crystal; symmetry; method; theoretical density [g/cm3]; E_compound − E_competing phases [meV per atom]; cohesive energy per atom [eV/atom]
KAu; Fm-3m; r2SCAN+rVV10; 5.55; 131; 2.51